Crystal & Symmetry & System & Theory & Remark & Result \\
\hline
Co & P63/mmc & in hydrostatic tension & GGA-PBEsol & not checked against measurements; approximate; only a few wavevectors were tested & Cauchy stress at the first lattice instability (soft-phonon type) 28.6 GPa; mean linear engineering strain at the first instability 6.3 % \\
RuSi & Pm-3m & under a constant hydrostatic pressure of 8 GPa, in shear on (110) along [001], other stresses relaxed, stress and strain counted from the hydrostatic state & r2SCAN meta-GGA & not checked against measurements; approximate; only a few wavevectors were tested & Cauchy stress at the first lattice instability (soft-phonon type) 13.7 GPa; engineering shear strain at which the crystal first becomes unstable 12.8 % \\